DFT results

At the r²SCAN level, ZrSnO3 (R3m) shows a calculated smallest direct band-gap energy E_g,dir of 3.20 eV.